Simulation summary

We ran DFT (r2SCAN) on Al at the (11-23)[1-100] symmetric tilt grain boundary in hcp Ru (substituting for Ru 1.2 Å from the boundary plane, one solute atom per 0.83 nm²) (remark: this method missed its lab check) and found that its ΔE_seg (bulk Ru substitutional reference, negative = exothermic segregation) is -0.58 eV.